Computed values

Within HSE12s, Ga substituting for As in Ba2Au2SnAs (P-6m2) (1 in 4) is found to have a density of states within about 0.4 eV of the Fermi level of 0.479 states/eV per atom. Mn substituting for Ag (site 1 of 3) in Ag2SnSe3 (Fdd2) (1 in 8) was studied in PBEsol (remark: doubtful: the moment doesn't fit the electron count, so bands are partly filled on this k-mesh), where its net spin moment of the cell equals 4.304 μB and its largest spin moment on one atom equals 3.948 μB. Rh7Pt2 (P-31m) was studied in r2SCAN, where its lattice constant a equals 4.698 Å, its lattice constant c equals 6.652 Å, its density equals 14.51 g/cm³, its mean distance to the nearest neighbour equals 2.675 Å and its shortest distance between two atoms equals 2.657 Å. tetragonal Li$_3$PSe$_4$ (#121) was studied in rMGGAC, where its calculated band gap equals 2.84 eV. Within HSE06, trigonal ZrV$_3$Mo$_2$N$_6$ (#156) is found to have a density of states within about 0.4 eV of the Fermi level of 0.392 states/eV per atom. The (001) surface of orthorhombic WPt$_2$ (#63) (9.0-Å-thick slab) was studied in r²SCAN+SOC, where its density of states within about 0.2 eV of the Fermi level equals 0.691 states/eV per atom. Y5Au4Al (P4/mmm) was studied in HSE06, where its calculated band gap equals 0.00 eV. Y$_\text{Hf}$ in tetragonal SrHfO$_3$ (#140) (1 of 6 replaced) was studied in HSE06, where its net spin moment of the cell equals 1 μB. Within LDA, tetragonal TiNi$_3$Zn$_2$ (#123) is found to have a density of states within about 0.2 eV of the Fermi level of 0.686 states/eV per atom. Within HSE06, a (100) film of ZrRu2Si2 (about 8 Å thick (on the ordered crystal's own axes), with Ni for the outermost Ru) is found to have a density of states within about 0.2 eV of the Fermi level of 0.393 states/eV per atom, a spin polarisation near the Fermi level of 8.61 % and a largest spin moment on one atom of 0.305 μB. Within PBEsol, monoclinic ordered Sn$_2$Ge$_{0.5}$Si$_{0.5}$C (#6) is found to have a volume of 22.1 Å³ per atom. A neutral Sb-on-Zn antisite (site 1 of 2) in Zn3GeSb4 (I-42m) (32-atom cell, from the pure elements) was studied in HSE06 (remark: doubtful: it includes the strain energy of another functional's geometry), where its formation energy equals -0.48 eV.